With r2SCAN+rVV10, we obtain for RhNiTe4 in P2/m a per-atom electron population of the occupied Te(5p) states of 4.1 and an occupied Te 5p band centre relative to EF of -3.42 eV.

With r2SCAN+rVV10, we obtain for SnGa4La5Sb10 in P1 a per-atom electron population of the occupied Sb(5p) states of 3.4 and an occupied Sb 5p band centre relative to EF of -2.46 eV.

Calculations on GaNi2Hf2 in Cmmm with DFT (r2SCAN) yield a per-atom electron population of the occupied Hf(5d) states of 3.1, an occupied Hf 5d band centre relative to EF of -2.57 eV, a per-atom electron population of the occupied Ni(3d) states of 8.8, an occupied Ni 3d band centre relative to EF of -2.47 eV, a per-atom electron population of the occupied Ga(4s) states of 1.2 and an occupied Ga 4s band centre relative to EF of -6.81 eV.

Calculations on SrLa3Co2Ti2O12 in C222 with r2SCAN+U yield a per-atom electron population of the occupied La(5d) states of 1.1, an occupied La 5d band centre relative to EF of -3.84 eV, a per-atom electron population of the occupied La(4f) states of 0.2, an occupied La 4f band centre relative to EF of -2.69 eV, a per-atom electron population of the occupied Co(3d) states of 6.9 and an occupied Co 3d band centre relative to EF of -4.22 eV.

Calculations on In3Ir2Y3 in P-62m with DFT (r2SCAN) yield a per-atom electron population of the occupied In(5p) states of 2.1 and an occupied In 5p band centre relative to EF of -2.49 eV.

Calculations on LaNi3Si2 in P63/mmc with DFT (r2SCAN) yield a per-atom electron population of the occupied Si(3p) states of 3.1 and an occupied Si 3p band centre relative to EF of -3.57 eV.

Calculations on Rb2La2IrO7 in R-3c with DFT (r2SCAN) yield a per-atom electron population of the occupied Ir(5d) states of 6.0, a centroid of the occupied Ir 5d PDOS (E_VBM = 0) of -4.85 eV, a per-atom electron population of the occupied O(2p) states of 4.9 and a centroid of the occupied O 2p PDOS (E_VBM = 0) of -2.16 eV.

With DFT (r2SCAN), we obtain for GaIn2Mg in P4/mmm a per-atom electron population of the occupied In(5s) states of 1.3, an occupied In 5s band centre relative to EF of -5.12 eV, a per-atom electron population of the occupied In(5p) states of 2.1, an occupied In 5p band centre relative to EF of -3.67 eV, a per-atom electron population of the occupied Ga(4s) states of 1.4 and an occupied Ga 4s band centre relative to EF of -5.31 eV.

With r2SCAN+rVV10, we obtain for MoWTe2Se2 in P3m1 a per-atom electron population of the occupied Te(5p) states of 4.1, a centroid of the occupied Te 5p PDOS (E_VBM = 0) of -3.25 eV, a per-atom electron population of the occupied Se(4p) states of 4.2 and a centroid of the occupied Se 4p PDOS (E_VBM = 0) of -3.91 eV.

With r2SCAN+rVV10, we obtain for SnAgTlBr6 in P-31c a per-atom electron population of the occupied Tl(6s) states of 2.0, a centroid of the occupied Tl 6s PDOS (E_VBM = 0) of -3.87 eV, a per-atom electron population of the occupied Tl(6p) states of 0.8, a per-atom electron population of the occupied Ag(4d) states of 9.9, a centroid of the occupied Ag 4d PDOS (E_VBM = 0) of -2.14 eV and a per-atom electron population of the occupied Sn(5s) states of 1.2.

With DFT (r2SCAN), we obtain for GaZnNi6 in P4/mmm a per-atom electron population of the occupied Ga(4p) states of 2.6 and an occupied Ga 4p band centre relative to EF of -4.34 eV.

Calculations on RhY2Se in Cmcm with DFT (r2SCAN) yield a per-atom electron population of the occupied Y(4d) states of 2.0, an occupied Y 4d band centre relative to EF of -2.88 eV, a per-atom electron population of the occupied Rh(4d) states of 8.4, an occupied Rh 4d band centre relative to EF of -2.40 eV, a per-atom electron population of the occupied Se(4p) states of 4.7 and an occupied Se 4p band centre relative to EF of -4.72 eV.

Calculations on Cu3Te2 in P-421m with DFT (r2SCAN) yield a per-atom electron population of the occupied Cu(3d) states of 9.8, an occupied Cu 3d band centre relative to EF of -2.81 eV, a per-atom electron population of the occupied Te(5s) states of 1.8, an occupied Te 5s band centre relative to EF of -11.88 eV, a per-atom electron population of the occupied Te(5p) states of 4.7 and an occupied Te 5p band centre relative to EF of -3.56 eV.

With DFT (r2SCAN), we obtain for AuTa2 in P4_2/mnm a per-atom electron population of the occupied Ta(5d) states of 4.1, an occupied Ta 5d band centre relative to EF of -2.26 eV, a per-atom electron population of the occupied Au(5d) states of 9.4 and an occupied Au 5d band centre relative to EF of -5.83 eV.

With DFT (r2SCAN), we obtain for V2Ta4Ge3C3 in C2/c a per-atom electron population of the occupied Ta(5d) states of 4.0, an occupied Ta 5d band centre relative to EF of -3.82 eV, a per-atom electron population of the occupied V(3d) states of 3.9, an occupied V 3d band centre relative to EF of -2.62 eV, a per-atom electron population of the occupied Ge(4s) states of 1.4 and an occupied Ge 4s band centre relative to EF of -9.29 eV.

Calculations on C18H10Cl2N2O4 in P2_1/c with r2SCAN+rVV10 yield a per-atom electron population of the occupied C(2p) states of 2.6, a centroid of the occupied C 2p PDOS (E_VBM = 0) of -5.19 eV, a per-atom electron population of the occupied H(1s) states of 0.6, a centroid of the occupied H 1s PDOS (E_VBM = 0) of -5.97 eV, a per-atom electron population of the occupied O(2p) states of 4.5 and a centroid of the occupied O 2p PDOS (E_VBM = 0) of -4.48 eV.

With r2SCAN+U, we obtain for PbInNpBr6 in P-31c a per-atom electron population of the occupied Np(6d) states of 1.7, a per-atom electron population of the occupied Np(5f) states of 4.2, a centroid of the occupied Np 5f PDOS (E_VBM = 0) of -0.49 eV, a per-atom electron population of the occupied Br(4p) states of 5.4 and a centroid of the occupied Br 4p PDOS (E_VBM = 0) of -2.53 eV.

Calculations on Zr2PdSe6 in C2/m with r2SCAN+rVV10 yield a per-atom electron population of the occupied Pd(4d) states of 8.9, an occupied Pd 4d band centre relative to EF of -2.85 eV, a per-atom electron population of the occupied Zr(4d) states of 2.8, a per-atom electron population of the occupied Se(4p) states of 4.3 and an occupied Se 4p band centre relative to EF of -2.54 eV.

With DFT (r2SCAN), we obtain for Ag2CuTaS4 in Pmn21 a per-atom electron population of the occupied Ag(4d) states of 9.8, a centroid of the occupied Ag 4d PDOS (E_VBM = 0) of -3.44 eV, a per-atom electron population of the occupied Cu(3d) states of 9.7, a centroid of the occupied Cu 3d PDOS (E_VBM = 0) of -1.58 eV, a per-atom electron population of the occupied Ta(5d) states of 3.6 and a per-atom electron population of the occupied S(3p) states of 4.7.

Calculations on In3PtBa2 in Cm with DFT (r2SCAN) yield a per-atom electron population of the occupied Ba(5p) states of 5.9, an occupied Ba 5p band centre relative to EF of -13.95 eV, a per-atom electron population of the occupied Pt(5d) states of 9.2, an occupied Pt 5d band centre relative to EF of -2.72 eV, a per-atom electron population of the occupied In(5s) states of 1.4 and an occupied In 5s band centre relative to EF of -5.27 eV.

Calculations on InAgMg in I4mm with DFT (r2SCAN) yield a per-atom electron population of the occupied Ag(4d) states of 9.8, an occupied Ag 4d band centre relative to EF of -5.55 eV, a per-atom electron population of the occupied In(5s) states of 1.5, an occupied In 5s band centre relative to EF of -5.84 eV, a per-atom electron population of the occupied In(5p) states of 2.9 and an occupied In 5p band centre relative to EF of -3.11 eV.

With DFT (r2SCAN), we obtain for Mg2BiSbO6 in R3 a per-atom electron population of the occupied Bi(6s) states of 1.8, a centroid of the occupied Bi 6s PDOS (E_VBM = 0) of -8.20 eV, a per-atom electron population of the occupied Bi(6p) states of 1.3, a centroid of the occupied Bi 6p PDOS (E_VBM = 0) of -4.25 eV, a per-atom electron population of the occupied Sb(5s) states of 0.7 and a centroid of the occupied Sb 5s PDOS (E_VBM = 0) of -8.26 eV.

Calculations on SnTiO4 in Cmmm with DFT (r2SCAN) yield a per-atom electron population of the occupied Ti(3d) states of 1.9, a centroid of the occupied Ti 3d PDOS (E_VBM = 0) of -3.41 eV, a per-atom electron population of the occupied Sn(5s) states of 0.6, a centroid of the occupied Sn 5s PDOS (E_VBM = 0) of -6.77 eV, a per-atom electron population of the occupied Sn(5p) states of 0.8 and a centroid of the occupied Sn 5p PDOS (E_VBM = 0) of -4.25 eV.

With r2SCAN+U, we obtain for CeCoPa2O8 in P2/m a per-atom electron population of the occupied Ce(5d) states of 1.3, a centroid of the occupied Ce 5d PDOS (E_VBM = 0) of -3.57 eV, a per-atom electron population of the occupied Ce(4f) states of 0.8, a centroid of the occupied Ce 4f PDOS (E_VBM = 0) of -1.86 eV, a per-atom electron population of the occupied Co(3d) states of 7.2 and a centroid of the occupied Co 3d PDOS (E_VBM = 0) of -2.60 eV.